Simulation summary

At the r2SCAN meta-GGA level, the (001) surface of Ca5Ga2N4 in Cmce (ending in Ga over Ca) shows a half the trace of the surface stress tensor (tensile positive) of 1.7 N/m.
According to r2SCAN meta-GGA, the (110) surface of cobalt aluminum boride Co3Al2B2 in Cmmm (Al termination above B) has a half the trace of the surface stress tensor (tensile positive) of -0.5 N/m.